Calculated properties

r2SCAN+rVV10 gives the reaction N-H* + ZrCp(NMe2)3 → N-Zr(NMe2)3* + CpH (first ligand exchange) on β-Si3N4(0001) surface with 6.0 NH2/nm² and 6.0 NH/nm² (simulation box cross-sectional area: 1.50 nm2) a new Zr-N bond length in the product of 2.07 Å.